Simulation summary

According to HSE06, Cu_Se defect in a free-standing 2H-WSe₂ monolayer has a most stable charge with Fermi level in mid gap of 0.00 e, a highest stable charge of 1 e and a lowest stable charge of -1 e.
At the dielectric-dependent range-separated hybrid r2SCAN level, an adatom of H on free-standing monolayer WS2 (2H) under 2% biaxial tension shows a most stable charge with Fermi level in mid gap of 1 e, a highest stable charge of 1 e and a lowest stable charge of -1 e.
At the r2SCAN+rVV10 level, a single potassium atom adsorbed on a suspended GaS monolayer shows a most stable charge with Fermi level in mid gap of 1 e.
At the dielectric-dependent range-separated hybrid r2SCAN level, W_Mo+V_Te defect complex in free-standing 2H-MoTe₂ single layer shows a most stable charge with Fermi level in mid gap of 0.00 e, a highest stable charge of 0.00 e and a lowest stable charge of -1 e.